When silver subfluoride (Ag2F) (space group P-3m1) is calculated with r2SCAN+rVV10, from the Fermi surface, the mean intraband plasma frequency is 4.83 eV.